Calculated properties

According to PBEsol, a (101)-oriented KAlTe2 surface in I4/mcm (8.0 Å film) has a surface energy of 0.38 J/m2.
At the MACE-MPA-0 (machine-learned potential) level, a (111)-oriented fluorite-type lead fluoride surface (10.2 Å film) shows a surface energy of 0.21 J/m2.